DFT results

Q: What does r2SCAN give for Co substituting for Ga at a mixed (a+c) threading dislocation in hexagonal GaN (gallium nitride) (space group P6₃mc, No. 186) (Burgers vector 1/3⟨11-23⟩, line along [0001], glide plane (1-100), lowest core structure found, one defect per 10.4 Å of line) (remark: an electronic state is unsure)?
A: The distance between cobalt and its closest atom in the bulk, charge -1 is 2.01 angstrom, the q_Löwdin(Co), bulk, defect charge -1 is 1.22 e and the local magnetic moment of Co in the bulk host, charge state -1 (Hirshfeld partitioning) is 2.50 μB.